r²SCAN gives a (1 1 0) slab of full-Heusler AlCo2Fe a surface energy σ of 2.5 J/m^2. r²SCAN predicts that a (0 0 1) slab of lithium trititanate (P21/m) has a surface energy σ of 0.7 J/m^2. r²SCAN gives the (111) surface of Ba3SeO6 (C2/m) a surface energy σ of 0.6 J/m^2. r²SCAN gives a (0 0 1) slab of GaN2Zr4 (Cmcm) a surface energy σ of 2.0 J/m^2. r²SCAN+rVV10 gives a (1 0 1) slab of Al8In3RuSb12 (P1) a surface energy σ of 0.7 J/m^2. r²SCAN predicts that a (11-20) slab of CdMgPt (P63/mmc) has a surface energy σ of 1.0 J/m^2. r²SCAN predicts that a (1 1 2) slab of Na16NbRb8Sb7Se32 (I-42m) (remark: perhaps lowered by a distortion) has a surface energy σ of 0.3 J/m^2. r²SCAN gives a (1 -1 0) slab of B7CuF32Ga8 (P1) (remark: perhaps lowered by a distortion) a surface energy σ of 0.1 J/m^2. r²SCAN+rVV10 predicts that a (1 1 1) slab of Ba3Sn2 (P4/mbm) has a surface energy σ of 0.6 J/m^2. r²SCAN+rVV10 gives the (10-17) surface of NaNdS2 (R-3m) a surface energy σ of 0.6 J/m^2. r²SCAN predicts that a (20-21) slab of BaPd5 (P6/mmm) has a surface energy σ of 1.2 J/m^2. r²SCAN+rVV10 gives a (0 0 1) slab of rubidium tetraselenotungstate (Pnma) a surface energy σ of 0.2 J/m^2. rev-vdW-DF2 gives a (4 0 1) slab of ScSe4Te (C2/m) a surface energy σ of 0.2 J/m^2. r²SCAN gives a (01-12) slab of tricalcium aluminate (R-3m) (remark: perhaps lowered by a distortion) a surface energy σ of 1.1 J/m^2. r²SCAN predicts that a (1 0 4) slab of Nb7Ta (I4/mmm) has a surface energy σ of 2.6 J/m^2. r²SCAN gives the (20-1) surface of Tb3Co2Ge4 (C2/m) a surface energy σ of 1.2 J/m^2. r²SCAN predicts that a (0 1 0) slab of Ge2NiPd (Pmc21) (no spin) has a surface energy σ of 1.3 J/m^2. r²SCAN predicts that a (1 3 1) slab of Hf3NSi (Cmcm) has a surface energy σ of 2.1 J/m^2. r²SCAN predicts that the (113) surface of Fe5Pd7 (P4/mmm) has a surface energy σ of 1.7 J/m^2. r²SCAN gives a (1 0 1) slab of Hf2N3Zr2 (C2/m) a surface energy σ of 1.7 J/m^2. r²SCAN gives a (0001) slab of Sn3Zr5 (P63/mcm) a surface energy σ of 1.6 J/m^2. PBEsol predicts that a (1 1 1) slab of CoPd3Si8 (Pm-3m) (no spin) has a surface energy σ of 1.1 J/m^2. r²SCAN gives a (1 -1 0) slab of Al7B16Bi8CuO48 (P1) (remark: perhaps lowered by a distortion) a surface energy σ of 0.9 J/m^2. r²SCAN gives a (2 1 2) slab of CTaV3 (Pnma) a surface energy σ of 3.1 J/m^2.